formula; symmetry; functional; mean atomic volume [Å³ per atom]
ZrTiSb; I4/mmm; PBE; 21
Y5Si3Te12; #10; r2SCAN+rVV10; 34